Simulation summary

crystal; space group; theory; cell volume per atom [A^3/atom]
Cd3S2Se; Imm2; DFT-r2SCAN; 26.6